Relaxed structures from a DFT study of an adatom of Zn on free-standing monolayer 2H-WSe2

They can include metastable forms and reference structures, such as a clean host or a free molecule. Learned potentials proposed many of the starting structures, and made any amorphous part.

A slab (Se72W36Zn, charge +2), relaxed in r2SCAN+rVV10:
109
Lattice="19.7951 0 0 -9.8975 17.143 0 0 0 19" pbc="T T F"
Se 6.6 1.907 7.132
Se 9.899 1.907 7.12
Se 13.197 1.908 7.131
Se -1.654 4.754 7.149
Se 1.654 4.753 7.149
Se 4.953 4.76 7.131
Se 8.25 4.762 7.119
Se 11.546 4.763 7.119
Se 14.843 4.762 7.131
Se -3.302 7.618 7.125
Se 0 7.61 7.131
Se 3.301 7.617 7.124
Se 6.601 7.617 7.12
Se 9.897 7.617 7.119
Se 13.194 7.618 7.12
Se -4.951 10.476 7.126
Se -1.652 10.476 7.122
Se 1.651 10.476 7.122
Se 4.951 10.475 7.125
Se 8.25 10.473 7.132
Se 11.545 10.474 7.132
Se -3.306 13.338 7.133
Se 0 13.336 7.123
Se 3.307 13.338 7.132
Se 6.608 13.333 7.15
Se -1.649 16.193 7.126
Se 1.652 16.194 7.125
Se 0.001 1.905 7.189
Se 3.306 1.907 7.153
Se 16.492 1.908 7.153
Se -6.606 13.334 7.152
Se 9.899 13.326 7.153
Se -8.246 16.189 7.19
Se -4.953 16.198 7.152
Se 4.955 16.198 7.151
Se 8.249 16.19 7.189
W 0.001 -0.001 8.84
W 3.322 0.022 8.839
W 6.61 0.004 8.803
W 9.899 0.005 8.789
W 13.188 0.004 8.802
W 16.475 0.021 8.838
W 1.681 2.865 8.837
W 4.964 2.865 8.811
W 8.254 2.861 8.79
W 11.543 2.861 8.79
W 14.833 2.866 8.81
W 18.116 2.866 8.837
W 0 5.714 8.811
W 3.308 5.721 8.801
W 6.605 5.715 8.79
W 9.898 5.714 8.785
W 13.191 5.717 8.79
W 16.487 5.722 8.801
W -1.652 8.571 8.791
W 1.652 8.571 8.79
W 4.953 8.568 8.788
W 8.249 8.564 8.79
W 11.545 8.564 8.79
W 14.842 8.569 8.789
W -3.301 11.427 8.792
W 0 11.429 8.787
W 3.3 11.427 8.791
W 6.596 11.417 8.802
W 9.898 11.412 8.811
W 13.199 11.417 8.803
W -4.948 14.286 8.813
W -1.648 14.288 8.792
W 1.649 14.288 8.791
W 4.95 14.286 8.812
W 8.256 14.255 8.837
W 11.54 14.254 8.838
Se 3.338 1.926 10.493
Se 6.621 1.91 10.468
Se 9.899 1.908 10.458
Se 13.177 1.911 10.467
Se 16.459 1.928 10.492
Se 0.001 1.984 10.493
Se -1.667 4.798 10.48
Se 1.667 4.798 10.48
Se 4.965 4.778 10.467
Se 8.254 4.765 10.456
Se 11.542 4.765 10.456
Se 14.831 4.779 10.467
Se -3.304 7.63 10.46
Se 0 7.631 10.463
Se 3.304 7.63 10.46
Se 6.6 7.617 10.457
Se 9.897 7.611 10.457
Se 13.194 7.618 10.457
Se -4.941 10.466 10.461
Se -1.647 10.477 10.456
Se 1.647 10.477 10.455
Se 4.941 10.466 10.46
Se 8.241 10.454 10.468
Se 11.553 10.454 10.468
Se -6.575 13.301 10.482
Se -3.287 13.328 10.465
Se 0.001 13.332 10.456
Se 3.289 13.327 10.463
Se 6.576 13.3 10.481
Se 9.898 13.29 10.494
Se -8.179 16.15 10.494
Se -4.908 16.187 10.482
Se -1.636 16.19 10.461
Se 1.639 16.19 10.461
Se 4.91 16.187 10.481
Se 8.182 16.15 10.492
Zn 0.002 0 11.881

A slab (Se72W36Zn, charge +2), relaxed in r2SCAN+rVV10:
109
Lattice="19.7951 0 0 -9.8975 17.143 0 0 0 19" pbc="T T F"
Se 0.004 1.904 6.915
Se 3.301 1.906 6.906
Se 6.599 1.906 6.898
Se 9.896 1.906 6.906
Se 13.194 1.904 6.915
Se 16.497 1.892 6.941
Se -1.65 4.754 6.917
Se 1.65 4.763 6.906
Se 4.95 4.761 6.898
Se 8.247 4.761 6.898
Se 11.547 4.763 6.907
Se 14.848 4.754 6.917
Se -3.299 7.619 6.907
Se 0.002 7.618 6.906
Se 3.299 7.618 6.906
Se 6.599 7.617 6.906
Se 9.899 7.618 6.906
Se 13.195 7.618 6.906
Se -4.948 10.476 6.907
Se -1.649 10.476 6.907
Se 1.656 10.481 6.916
Se 4.952 10.474 6.914
Se 8.246 10.474 6.915
Se 11.541 10.481 6.918
Se -6.605 13.336 6.918
Se -3.299 13.335 6.906
Se 0.008 13.336 6.917
Se 3.311 13.34 6.94
Se 9.887 13.34 6.941
Se -8.247 16.194 6.915
Se -4.948 16.19 6.907
Se -1.65 16.19 6.906
Se 1.649 16.194 6.914
Se 6.599 13.337 6.956
Se 4.953 16.189 6.956
Se 8.245 16.189 6.957
W 0.03 0.017 8.588
W 3.303 0.001 8.577
W 6.599 0.005 8.57
W 9.894 0.001 8.576
W 13.168 0.017 8.587
W 16.496 0.001 8.628
W -1.645 2.852 8.595
W 1.653 2.86 8.577
W 4.953 2.859 8.568
W 8.245 2.859 8.567
W 11.545 2.86 8.577
W 14.843 2.852 8.595
W -3.299 5.717 8.578
W 0.003 5.715 8.576
W 3.304 5.712 8.57
W 6.599 5.71 8.567
W 9.894 5.712 8.57
W 13.195 5.715 8.576
W -1.647 8.57 8.574
W 1.651 8.569 8.575
W 4.949 8.567 8.576
W 8.249 8.567 8.576
W 11.547 8.569 8.576
W 14.844 8.57 8.574
W -6.595 11.427 8.578
W -3.299 11.431 8.574
W -0.002 11.427 8.577
W 3.305 11.428 8.594
W 6.599 11.395 8.587
W 9.892 11.428 8.595
W -8.249 14.291 8.595
W -4.946 14.287 8.576
W -1.651 14.287 8.576
W 1.652 14.291 8.594
W 4.948 14.285 8.628
W 8.25 14.285 8.628
Se 3.31 1.911 10.239
Se 6.599 1.909 10.237
Se 9.888 1.91 10.239
Se -1.646 4.771 10.247
Se 1.656 4.768 10.24
Se 4.953 4.76 10.237
Se 8.245 4.76 10.237
Se 11.542 4.768 10.24
Se 14.843 4.771 10.247
Se -3.299 7.624 10.242
Se 0.001 7.619 10.242
Se 3.298 7.611 10.24
Se 6.599 7.607 10.238
Se 9.9 7.611 10.24
Se 13.197 7.619 10.243
Se -4.944 10.474 10.242
Se -1.653 10.474 10.242
Se 1.644 10.468 10.246
Se 11.554 10.468 10.247
Se -6.588 13.332 10.248
Se -3.298 13.334 10.243
Se -0.009 13.332 10.246
Se -4.94 16.193 10.241
Se -1.657 16.193 10.24
Se 0.019 1.92 10.256
Se 13.179 1.92 10.256
Se 16.496 1.931 10.273
Se 4.945 10.452 10.255
Se 8.253 10.452 10.256
Se 3.277 13.32 10.272
Se 6.599 13.308 10.274
Se 9.921 13.32 10.273
Se -8.225 16.199 10.256
Se 1.627 16.198 10.256
Se 4.927 16.203 10.274
Se 8.27 16.203 10.274
Zn 6.598 15.239 12.102

A slab (Se72W36Zn), relaxed in r2SCAN+rVV10:
109
Lattice="19.7951 0 0 -9.8975 17.143 0 0 0 19" pbc="T T F"
Se 0 1.902 6.348
Se 3.298 1.906 6.342
Se 6.598 1.905 6.342
Se 9.897 1.904 6.342
Se 13.197 1.905 6.342
Se 16.496 1.906 6.343
Se -1.649 4.761 6.345
Se 1.649 4.761 6.345
Se 4.948 4.762 6.343
Se 8.247 4.762 6.342
Se 11.547 4.762 6.342
Se 14.847 4.762 6.343
Se -3.299 7.619 6.344
Se 0 7.619 6.345
Se 3.299 7.619 6.344
Se 6.598 7.619 6.343
Se 9.897 7.619 6.342
Se 13.197 7.619 6.343
Se -4.949 10.477 6.345
Se -1.65 10.476 6.345
Se 1.65 10.476 6.345
Se 4.949 10.477 6.345
Se 8.247 10.476 6.343
Se 11.548 10.476 6.343
Se -6.601 13.335 6.348
Se -3.3 13.333 6.345
Se 0 13.333 6.344
Se 3.3 13.333 6.345
Se 6.601 13.335 6.348
Se 9.897 13.335 6.347
Se -8.25 16.189 6.347
Se -4.948 16.189 6.343
Se -1.65 16.19 6.343
Se 1.649 16.19 6.343
Se 4.948 16.189 6.343
Se 8.249 16.19 6.347
W 0 -0.001 8.015
W 3.302 0.002 8.006
W 6.599 0 8.007
W 9.897 0 8.007
W 13.196 0 8.007
W 16.493 0.002 8.006
W -1.65 2.856 8.01
W 1.65 2.856 8.01
W 4.949 2.858 8.007
W 8.248 2.857 8.007
W 11.547 2.857 8.007
W 14.846 2.857 8.007
W -3.299 5.714 8.009
W 0 5.714 8.01
W 3.299 5.714 8.009
W 6.598 5.714 8.007
W 9.897 5.714 8.007
W 13.196 5.714 8.007
W -4.949 8.571 8.009
W -1.65 8.571 8.01
W 1.649 8.571 8.01
W 4.949 8.571 8.009
W 8.247 8.571 8.007
W 11.547 8.571 8.008
W -6.6 11.429 8.011
W -3.3 11.429 8.01
W 0 11.429 8.01
W 3.299 11.429 8.01
W 6.599 11.429 8.011
W 9.897 11.425 8.006
W -8.249 14.286 8.015
W -4.949 14.286 8.011
W -1.65 14.286 8.009
W 1.649 14.286 8.009
W 4.949 14.286 8.01
W 8.248 14.286 8.015
Se 0 1.906 9.679
Se 3.301 1.905 9.674
Se 6.599 1.905 9.672
Se 9.897 1.905 9.672
Se 13.196 1.905 9.672
Se 16.493 1.905 9.674
Se -1.65 4.762 9.675
Se 1.65 4.762 9.675
Se 4.949 4.762 9.673
Se 8.248 4.762 9.672
Se 11.546 4.762 9.672
Se 14.845 4.762 9.673
Se -3.3 7.619 9.674
Se 0 7.619 9.675
Se 3.299 7.619 9.674
Se 6.599 7.618 9.673
Se 9.897 7.618 9.672
Se 13.196 7.618 9.673
Se -4.949 10.476 9.675
Se -1.65 10.476 9.675
Se 1.649 10.476 9.675
Se 4.949 10.476 9.675
Se 8.249 10.474 9.674
Se 11.546 10.474 9.674
Se -6.597 13.333 9.679
Se -3.299 13.334 9.675
Se 0 13.334 9.674
Se 3.299 13.334 9.675
Se 6.597 13.333 9.679
Se 9.897 13.327 9.676
Se -8.242 16.194 9.676
Se -4.948 16.192 9.673
Se -1.65 16.191 9.673
Se 1.649 16.191 9.673
Se 4.947 16.192 9.674
Se 8.242 16.194 9.676
Zn 9.901 15.237 12.658

A slab (Se72W36Zn, charge +1, net moment 1 μB), relaxed in r2SCAN+rVV10:
109
Lattice="19.7951 0 0 -9.8975 17.143 0 0 0 19" pbc="T T F"
Se 6.6 1.906 6.948
Se 9.899 1.906 6.942
Se 13.198 1.906 6.948
Se 4.951 4.761 6.948
Se 8.249 4.762 6.941
Se 11.547 4.762 6.941
Se 14.845 4.762 6.948
Se -3.3 7.618 6.945
Se 0 7.613 6.949
Se 3.3 7.617 6.945
Se 6.599 7.618 6.942
Se 9.898 7.618 6.941
Se 13.196 7.619 6.943
Se -4.95 10.477 6.946
Se -1.651 10.476 6.944
Se 1.65 10.476 6.944
Se 4.95 10.476 6.945
Se 8.249 10.475 6.949
Se 11.546 10.475 6.949
Se -3.303 13.337 6.95
Se 0.001 13.335 6.944
Se 3.304 13.337 6.949
Se -1.649 16.192 6.945
Se 1.652 16.192 6.946
Se 0.001 1.903 6.98
Se 3.304 1.906 6.958
Se 16.494 1.906 6.958
Se -1.652 4.757 6.957
Se 1.652 4.756 6.957
Se -6.603 13.333 6.959
Se 6.604 13.333 6.958
Se 9.898 13.328 6.959
Se -8.247 16.189 6.98
Se -4.951 16.195 6.958
Se 4.953 16.195 6.959
Se 8.249 16.19 6.98
W 3.313 0.015 8.634
W 6.605 0.002 8.616
W 9.899 0.002 8.61
W 13.193 0.003 8.616
W 16.484 0.014 8.633
W 1.67 2.86 8.633
W 4.956 2.86 8.62
W 8.252 2.859 8.609
W 11.546 2.86 8.61
W 14.841 2.861 8.62
W 18.127 2.861 8.633
W 0 5.711 8.62
W 3.304 5.717 8.615
W 6.602 5.714 8.609
W 9.898 5.714 8.607
W 13.194 5.716 8.61
W 16.492 5.718 8.616
W -1.651 8.571 8.61
W 1.651 8.571 8.61
W 4.951 8.57 8.609
W 8.249 8.567 8.61
W 11.546 8.568 8.61
W 14.845 8.571 8.61
W -3.3 11.428 8.611
W 0 11.429 8.609
W 3.3 11.428 8.611
W 6.598 11.422 8.616
W 9.897 11.42 8.621
W 13.197 11.423 8.617
W -4.95 14.287 8.622
W -1.649 14.288 8.611
W 1.65 14.288 8.611
W 4.952 14.287 8.622
W 8.255 14.267 8.634
W 11.542 14.266 8.634
W -9.897 17.141 8.638
Se 0.001 1.938 10.293
Se 3.322 1.917 10.299
Se 6.611 1.908 10.281
Se 9.899 1.907 10.276
Se 13.187 1.909 10.281
Se 16.475 1.918 10.298
Se -1.658 4.778 10.288
Se 1.659 4.778 10.288
Se 4.958 4.769 10.281
Se 8.251 4.763 10.275
Se 11.545 4.764 10.275
Se 14.838 4.77 10.281
Se -3.302 7.624 10.278
Se 0 7.623 10.278
Se 3.302 7.623 10.277
Se 6.6 7.617 10.275
Se 9.897 7.615 10.275
Se 13.195 7.618 10.276
Se -4.945 10.471 10.279
Se -1.649 10.477 10.275
Se 1.649 10.476 10.275
Se 4.945 10.471 10.278
Se 8.245 10.464 10.282
Se 11.55 10.464 10.282
Se -6.588 13.317 10.289
Se -3.294 13.331 10.28
Se 0.001 13.333 10.276
Se 3.295 13.331 10.279
Se 6.589 13.317 10.289
Se 9.898 13.307 10.3
Se -8.218 16.172 10.294
Se -4.929 16.19 10.289
Se -1.642 16.191 10.278
Se 1.645 16.191 10.278
Se 4.932 16.19 10.288
Se 8.22 16.173 10.294
Zn -9.895 17.141 12.059

A slab (Se72W36Zn, charge +1, net moment 1 μB), relaxed in r2SCAN+rVV10:
109
Lattice="19.7951 0 0 -9.8975 17.143 0 0 0 19" pbc="T T F"
Se 0.002 1.904 6.888
Se 3.3 1.905 6.877
Se 6.599 1.905 6.872
Se 9.898 1.904 6.878
Se 13.195 1.904 6.887
Se 16.497 1.896 6.901
Se -1.65 4.756 6.886
Se 1.65 4.762 6.877
Se 4.949 4.762 6.872
Se 8.248 4.762 6.872
Se 11.547 4.762 6.877
Se 14.847 4.756 6.886
Se -3.299 7.617 6.879
Se 0.001 7.619 6.879
Se 3.3 7.62 6.877
Se 6.599 7.619 6.877
Se 9.898 7.619 6.878
Se 13.196 7.619 6.879
Se -4.95 10.477 6.88
Se -1.648 10.477 6.879
Se 1.654 10.479 6.887
Se 4.95 10.475 6.889
Se 8.247 10.474 6.888
Se 11.543 10.479 6.887
Se -6.602 13.336 6.887
Se -3.298 13.334 6.879
Se 0.005 13.336 6.887
Se 3.306 13.337 6.902
Se 6.6 13.332 6.915
Se 9.892 13.336 6.902
Se -8.246 16.192 6.888
Se -4.949 16.191 6.878
Se -1.649 16.191 6.877
Se 1.649 16.192 6.888
Se 4.949 16.19 6.916
Se 8.249 16.19 6.915
W 3.305 0.003 8.548
W 6.599 0.003 8.541
W 9.892 0.001 8.548
W 1.655 2.861 8.547
W 4.951 2.858 8.539
W 8.246 2.858 8.539
W 11.543 2.861 8.547
W -3.299 5.714 8.548
W 0.003 5.714 8.545
W 3.301 5.713 8.541
W 6.599 5.712 8.539
W 9.896 5.712 8.541
W 13.194 5.714 8.546
W -4.949 8.571 8.544
W -1.649 8.571 8.544
W 1.651 8.57 8.546
W 4.948 8.565 8.548
W 8.249 8.565 8.548
W 11.546 8.569 8.546
W -6.598 11.429 8.549
W -3.299 11.429 8.545
W 0 11.428 8.549
W -4.947 14.288 8.546
W -1.65 14.288 8.546
W 0.022 0.011 8.559
W 13.175 0.012 8.559
W 16.497 0.006 8.579
W -1.648 2.854 8.56
W 14.845 2.854 8.56
W 3.301 11.428 8.561
W 6.599 11.404 8.56
W 9.895 11.427 8.561
W -8.247 14.288 8.56
W 1.652 14.289 8.561
W 4.945 14.281 8.58
W 8.253 14.282 8.581
Se 0.015 1.919 10.222
Se 3.308 1.91 10.211
Se 6.599 1.907 10.206
Se 9.89 1.909 10.21
Se 13.183 1.919 10.223
Se 16.497 1.922 10.235
Se -1.646 4.769 10.216
Se 1.655 4.767 10.211
Se 4.951 4.761 10.206
Se 8.246 4.76 10.206
Se 11.543 4.766 10.211
Se 14.843 4.769 10.216
Se -3.299 7.621 10.211
Se 0 7.619 10.21
Se 3.298 7.612 10.211
Se 6.599 7.609 10.211
Se 9.899 7.612 10.211
Se 13.197 7.619 10.211
Se -4.946 10.475 10.211
Se -1.651 10.475 10.212
Se 1.645 10.47 10.217
Se 4.943 10.457 10.223
Se 8.254 10.456 10.224
Se 11.553 10.469 10.217
Se -6.589 13.332 10.217
Se -3.299 13.333 10.211
Se -0.007 13.332 10.216
Se 3.285 13.325 10.236
Se 6.6 13.314 10.232
Se 9.914 13.324 10.236
Se -8.227 16.195 10.223
Se -4.942 16.193 10.211
Se -1.656 16.193 10.211
Se 1.63 16.195 10.223
Se 4.935 16.198 10.228
Se 8.264 16.198 10.23
Zn 6.59 15.254 12.128

A slab (Se72W36Zn, charge +1, net moment 1 μB), relaxed in HSE06:
109
Lattice="19.7233 0 0 -9.8616 17.0809 0 0 0 19" pbc="T T F"
Se 0.003 1.897 6.839
Se 3.288 1.899 6.831
Se 6.574 1.899 6.827
Se 9.861 1.898 6.831
Se 13.147 1.898 6.839
Se 16.437 1.892 6.85
Se -1.644 4.74 6.837
Se 1.644 4.745 6.831
Se 4.931 4.745 6.827
Se 8.218 4.744 6.827
Se 11.505 4.745 6.831
Se 14.792 4.741 6.837
Se -3.287 7.59 6.831
Se 0 7.591 6.831
Se 3.287 7.591 6.831
Se 6.574 7.591 6.831
Se 9.861 7.591 6.83
Se 13.148 7.591 6.831
Se -4.932 10.439 6.831
Se -1.642 10.439 6.831
Se 1.647 10.441 6.837
Se 4.932 10.436 6.839
Se 8.217 10.436 6.838
Se 11.502 10.44 6.837
Se -6.577 13.287 6.837
Se -3.287 13.286 6.831
Se 0.003 13.287 6.837
Se 9.858 13.287 6.849
Se -8.216 16.134 6.839
Se -4.93 16.133 6.831
Se -1.644 16.132 6.83
Se 1.642 16.134 6.839
Se 3.292 13.288 6.85
Se 6.575 13.283 6.862
Se 4.93 16.133 6.863
Se 8.22 16.133 6.862
W 0.02 0.011 8.507
W 3.292 0.003 8.497
W 6.574 0.002 8.491
W 9.856 0.002 8.497
W 13.13 0.011 8.507
W 16.436 0.005 8.523
W -1.641 2.845 8.506
W 4.933 2.848 8.491
W 8.216 2.848 8.49
W 14.791 2.846 8.506
W 1.648 2.85 8.497
W 11.501 2.85 8.496
W -3.287 5.694 8.496
W 0.002 5.694 8.495
W 3.289 5.693 8.492
W 6.575 5.691 8.491
W 9.86 5.692 8.491
W 13.147 5.694 8.494
W -4.931 8.54 8.493
W -1.644 8.54 8.493
W 1.644 8.539 8.495
W 4.93 8.535 8.497
W 8.219 8.535 8.496
W 11.504 8.538 8.494
W -6.574 11.387 8.496
W -3.287 11.388 8.493
W -0.001 11.387 8.497
W 3.289 11.386 8.506
W 6.575 11.365 8.507
W 9.86 11.386 8.506
W -8.217 14.236 8.506
W -4.929 14.236 8.495
W -1.645 14.236 8.495
W 1.643 14.236 8.506
W 4.927 14.231 8.523
W 8.224 14.231 8.523
Se 0.013 1.912 10.166
Se 3.294 1.903 10.157
Se 6.574 1.9 10.154
Se 9.855 1.902 10.157
Se 13.137 1.913 10.166
Se 16.437 1.916 10.175
Se 1.647 4.749 10.157
Se 4.932 4.744 10.154
Se 8.217 4.744 10.154
Se 11.501 4.749 10.156
Se -1.641 4.751 10.16
Se 14.79 4.752 10.16
Se -3.287 7.593 10.156
Se -0.001 7.592 10.156
Se 3.285 7.586 10.157
Se 6.575 7.583 10.157
Se 9.864 7.585 10.157
Se 13.149 7.592 10.156
Se -4.929 10.437 10.156
Se -1.646 10.437 10.156
Se 1.638 10.433 10.16
Se 4.925 10.421 10.166
Se 8.225 10.42 10.166
Se 11.51 10.432 10.16
Se -6.566 13.284 10.16
Se -3.287 13.285 10.156
Se -0.008 13.284 10.16
Se 3.271 13.276 10.175
Se 6.576 13.271 10.168
Se 9.879 13.275 10.176
Se -8.199 16.135 10.166
Se -4.925 16.134 10.157
Se -1.65 16.133 10.157
Se 1.625 16.135 10.166
Se 4.919 16.138 10.168
Se 8.23 16.138 10.168
Zn 6.576 15.183 12.173

A slab (Se72W36Zn), relaxed in HSE06:
109
Lattice="19.7233 0 0 -9.8616 17.0809 0 0 0 19" pbc="T T F"
Se 0 1.897 5.99
Se 3.287 1.898 5.988
Se 6.575 1.898 5.988
Se 9.862 1.897 5.988
Se 13.149 1.898 5.988
Se 16.436 1.898 5.988
Se -1.643 4.744 5.989
Se 1.644 4.744 5.989
Se 4.931 4.745 5.988
Se 8.218 4.744 5.988
Se 11.505 4.744 5.988
Se 14.793 4.745 5.988
Se -3.287 7.591 5.989
Se 0 7.591 5.989
Se 3.287 7.591 5.989
Se 6.574 7.591 5.988
Se 9.862 7.591 5.988
Se 13.149 7.591 5.988
Se -4.931 10.438 5.989
Se -1.643 10.438 5.989
Se 1.644 10.438 5.989
Se 4.931 10.438 5.989
Se 8.218 10.438 5.988
Se 11.506 10.438 5.989
Se -6.575 13.285 5.99
Se -3.287 13.285 5.989
Se 0 13.285 5.989
Se 3.288 13.285 5.989
Se 6.575 13.285 5.99
Se 9.862 13.285 5.99
Se -8.218 16.131 5.99
Se -4.93 16.131 5.988
Se -1.643 16.131 5.988
Se 1.644 16.131 5.988
Se 4.931 16.131 5.988
Se 8.219 16.131 5.99
W 3.288 0 7.649
W 6.575 0 7.65
W 9.862 0 7.65
W 13.149 0 7.65
W 16.436 0 7.65
W 4.931 2.847 7.65
W 8.218 2.846 7.65
W 11.505 2.846 7.65
W 14.793 2.847 7.65
W 6.575 5.693 7.65
W 9.862 5.693 7.65
W 13.149 5.693 7.65
W 8.218 8.54 7.65
W 11.505 8.54 7.65
W 9.862 11.386 7.65
W 0 0 7.652
W -1.644 2.846 7.65
W 1.644 2.846 7.65
W -3.287 5.693 7.65
W 0 5.693 7.65
W 3.287 5.693 7.65
W -4.931 8.54 7.65
W -1.643 8.54 7.65
W 1.644 8.54 7.65
W 4.931 8.54 7.65
W -6.574 11.387 7.65
W -3.287 11.387 7.65
W 0 11.387 7.65
W 3.287 11.387 7.65
W 6.575 11.387 7.65
W -8.218 14.234 7.652
W -4.931 14.234 7.65
W -1.643 14.234 7.65
W 1.644 14.234 7.65
W 4.931 14.234 7.65
W 8.218 14.234 7.652
Se 0 1.898 9.313
Se 3.288 1.898 9.311
Se 6.575 1.898 9.311
Se 9.862 1.898 9.311
Se 13.149 1.898 9.311
Se 16.436 1.898 9.311
Se -1.644 4.744 9.312
Se 1.644 4.744 9.312
Se 4.931 4.744 9.311
Se 8.218 4.744 9.311
Se 11.505 4.744 9.311
Se 14.792 4.744 9.311
Se -3.287 7.591 9.312
Se 0 7.591 9.312
Se 3.287 7.591 9.312
Se 6.575 7.591 9.311
Se 9.862 7.591 9.311
Se 13.149 7.591 9.311
Se -4.931 10.438 9.312
Se -1.643 10.438 9.312
Se 1.644 10.438 9.312
Se 4.931 10.438 9.312
Se 8.218 10.437 9.312
Se 11.505 10.437 9.311
Se -6.574 13.285 9.313
Se -3.287 13.285 9.312
Se 0 13.285 9.312
Se 3.287 13.285 9.312
Se 6.574 13.284 9.313
Se 9.862 13.283 9.312
Se -8.216 16.132 9.312
Se -4.93 16.132 9.311
Se -1.643 16.132 9.311
Se 1.644 16.132 9.311
Se 4.931 16.132 9.311
Se 8.217 16.132 9.312
Zn 9.853 15.205 13.012

A slab (Se72W36Zn, charge -1, net moment 1 μB), relaxed in r2SCAN+rVV10:
109
Lattice="19.7951 0 0 -9.8975 17.143 0 0 0 19" pbc="T T F"
Se -0.003 1.901 6.441
Se 3.297 1.903 6.435
Se 6.596 1.904 6.434
Se 9.895 1.904 6.433
Se 13.195 1.903 6.434
Se 16.494 1.904 6.435
Se -1.652 4.759 6.435
Se 1.648 4.76 6.435
Se 4.946 4.761 6.433
Se 8.246 4.76 6.433
Se 11.545 4.761 6.432
Se 14.844 4.761 6.434
Se -3.301 7.618 6.433
Se -0.002 7.617 6.434
Se 3.297 7.617 6.433
Se 6.597 7.618 6.433
Se 9.895 7.618 6.433
Se 13.194 7.617 6.433
Se -4.951 10.475 6.433
Se -1.652 10.475 6.433
Se 1.648 10.475 6.433
Se 4.946 10.476 6.433
Se 8.246 10.475 6.433
Se 11.545 10.475 6.434
Se -6.602 13.332 6.435
Se -3.302 13.333 6.434
Se -0.003 13.333 6.433
Se 3.298 13.332 6.434
Se 6.598 13.333 6.435
Se 9.895 13.332 6.435
Se -8.253 16.191 6.441
Se -4.953 16.191 6.435
Se -1.652 16.189 6.433
Se 1.648 16.19 6.433
Se 4.947 16.19 6.435
Se 8.249 16.191 6.441
W 3.298 0.001 8.098
W 6.597 -0.001 8.096
W 9.895 -0.001 8.095
W 13.194 -0.001 8.096
W 16.492 0.002 8.098
W 19.793 -0.001 8.109
W 1.651 2.856 8.098
W 4.947 2.857 8.097
W 8.246 2.856 8.095
W 11.545 2.856 8.095
W 14.844 2.856 8.097
W 18.14 2.857 8.098
W -0.003 5.712 8.097
W 3.298 5.713 8.096
W 6.596 5.713 8.095
W 9.896 5.713 8.095
W 13.194 5.713 8.095
W 16.493 5.713 8.096
W -1.652 8.57 8.095
W 1.648 8.57 8.095
W 4.947 8.57 8.095
W 8.246 8.57 8.095
W 11.545 8.57 8.095
W 14.844 8.57 8.095
W -3.302 11.428 8.095
W -0.002 11.428 8.095
W 3.297 11.428 8.095
W 6.596 11.426 8.096
W 9.895 11.426 8.097
W 13.195 11.427 8.096
W -4.951 14.285 8.097
W -1.652 14.285 8.095
W 1.647 14.285 8.095
W 4.947 14.285 8.097
W 8.247 14.282 8.098
W 11.544 14.282 8.098
Se -0.002 1.912 9.763
Se 3.3 1.905 9.762
Se 6.598 1.904 9.758
Se 9.895 1.904 9.757
Se 13.193 1.904 9.758
Se 16.491 1.906 9.762
Se -1.653 4.762 9.76
Se 1.649 4.763 9.759
Se 4.947 4.762 9.758
Se 8.246 4.76 9.757
Se 11.545 4.761 9.758
Se 14.843 4.762 9.758
Se -3.301 7.619 9.758
Se -0.002 7.619 9.758
Se 3.297 7.618 9.758
Se 6.597 7.618 9.758
Se 9.895 7.618 9.757
Se 13.194 7.617 9.758
Se -4.951 10.475 9.758
Se -1.652 10.475 9.757
Se 1.648 10.475 9.758
Se 4.946 10.475 9.758
Se 8.246 10.473 9.758
Se 11.546 10.474 9.758
Se -6.6 13.33 9.759
Se -3.301 13.332 9.758
Se -0.003 13.332 9.757
Se 3.297 13.332 9.758
Se 6.596 13.331 9.759
Se 9.895 13.329 9.762
Se -8.243 16.186 9.764
Se -4.95 16.19 9.76
Se -1.651 16.189 9.758
Se 1.647 16.19 9.758
Se 4.945 16.19 9.76
Se 8.239 16.185 9.763
Zn 0.009 0 12.568
